Calculated properties

formula  space group  system  measured  functional  result
Zn2Al2PN5  P1, #1  -  -  r2SCAN+rVV10  volume 10.4 Å³/atom
P2S7  P2_1/c, #14  -  -  HSE06  calculated least direct gap 3.00 eV
Mn3CoRu4  P-3m1  -  -  r2SCAN  net moment 0.00 μB/atom
Mn4NH3  Pm-3m, #221  -  -  r2SCAN  energy of formation -0.17 eV/atom
Tl2O(O2)  C2/m  -  Tl2O(O2) (Ia-3): formation enthalpy = -93.3 kcal/mol (298 K)  r2SCAN  energy of formation -0.40 eV/atom
Zr3O2  Ama2, #40  -  -  r2SCAN  density 6.70 g/cm³; energy above competing phases 17 meV/atom; cohesive energy 6.89 eV/atom; states at Fermi level 0.20 per eV per atom
PbTiO2  C2/m, #12  -  -  r2SCAN+U+rVV10  density 7.22 g/cm³; energy above competing phases 45 meV/atom; states at Fermi level 0.17 per eV per atom
AlV8N9  P6_3/mmc, #194  -  -  r2SCAN  density 6.13 g/cm³; energy above competing phases 31 meV/atom; cohesive energy 6.02 eV/atom; states at Fermi level 0.08 per eV per atom
Na3GaAs2  Ibam, #72  -  -  r2SCAN  volume 24.4 Å³/atom
FeAl2  P4/mmm  -  -  r2SCAN  net moment 0.00 μB/atom
Nb4Co2N  Fd-3m, #227  -  -  r2SCAN  density 8.57 g/cm³; energy above competing phases -6 meV/atom; cohesive energy 6.24 eV/atom; states at Fermi level 0.57 per eV per atom
Sc3Nb2Fe8Zn2  I-4  (110) surface  -  r2SCAN  surface energy 2.14 J/m2
BiGa2O5  P-1, #2  -  -  r2SCAN+rVV10  calculated least direct gap 1.19 eV
La3GaO6  Cmc2_1, #36  -  -  r2SCAN  energy of formation -3.35 eV/atom
K3SrF5  P-6m2, #187  -  -  r2SCAN  net moment 0.00 μB/atom
YSn2TaN4  C2/c, #15  -  -  r2SCAN+rVV10  density 6.86 g/cm³; energy above competing phases 300 meV/atom; cohesive energy 5.53 eV/atom